compound & system & theory & remark & a_iso for bromine-79 [MHz] & anisotropic ⁷⁹Br hyperfine constant b (A∥ = a + 2b) [MHz] \\
\hline
bixbyite diindium trioxide & Br on the O site (Br_O), charge +2, spin 1/2, about C1 symmetry, nucleus: Br with 1 O at 2.36 Å and 4 In at 2.48 to 2.97 Å, part of the defect, 2.36 Å from the atom with the most spin & PBEsol on HSE06 geometries & the isotropic part lacks core polarization & 293 & 219 \\